Computed values

IrPbAg2Cl8 (P2/m); r2SCAN+rVV10; mean Bader basin volume (Ag): 19.0 Å³; mean Bader basin volume (Pb): 23.7 Å³; mean Bader basin volume (Ir): 14.3 Å³; mean Bader basin volume (Cl): 26.6 Å³